Simulation summary

With RPBE on rescaled r2SCAN geometries, we obtain for cleavage through a sheet of Al on Mo sites in the (001) plane of MoSi2 [I4/mmm] (C11b structure, 2.44 Al per nm² or 1 per 4 primitive cells of the plane, neutral cell, cut between atomic planes 1.33 Å apart, with Si outermost on both sides) (remark: not checked against measurements) a segregation energy per Al atom from the bulk to the relaxed fracture surface (negative for an embrittler) of -1.74 eV, a relaxed (W_sep − W_sep,pure)/W_sep,pure of -15.4 % and a relaxed W_sep (total for the two surfaces) of 3.68 J m-2. Calculations on cleavage through a sheet of Al on Ru sites in the (0001) plane of Ru (ruthenium) [P6₃/mmc] (Al areal density 5.26 nm⁻², i.e. 1 per 3 in-plane primitive cells, uncharged cell, interlayer spacing 2.13 Å at the cut) with RPBE on rescaled r2SCAN geometries (remark: the same calculation in r2SCAN missed its lab check) yield a segregation energy per Al atom from the bulk to the relaxed fracture surface (negative for an embrittler) of -0.94 eV and a relaxed (W_sep − W_sep,pure)/W_sep,pure of -15.9 %.